Within r²SCAN, MgTi4N5 [Immm] is found to have a formation enthalpy of -1.81 eV/atom.